First-principles data

Formula; Symmetry; Theory; θD from the mean sound velocity [K]
Ba₂CdSe₂F₂; P4̄m2, no. 115; DFT-LDA; 250.1
Sr₆N₂BiSb; Fm3̄m, no. 225; DFT-LDA; 308.1
HfNbP2; R3m; GGA-PBEsol; 411.1
ordered NaMgAs₀.₅Sb₀.₅; P4mm, no. 99; N12; 282.9
TiSi₃C₄; P4̄m2, no. 115; GFN1-xTB (tight binding); 754.1
Cd₃In₃Bi₃SeS₂; Cm, no. 8; GGA-PBEsol; 151.4
rubidium potassium sodium phosphide RbKNaP; P6₃mc, no. 186; GGA-PBEsol; 216.9
Cs2SnCl4Br2; C2/m; vdW-DF2; 132.4
magnesium germanium nitride; R3̄m, no. 166; GGA-PBEsol; 821.6
barium calcium telluride Ba₂CaTe₃; P3̄m1, no. 164; r2SCAN meta-GGA; 194.9
ordered Ba₀.₅Ca₀.₅N₂; C2, no. 5; GGA-PBEsol; 353.0
SrCaMgPAs; Cmc21; GGA-PBEsol; 335.2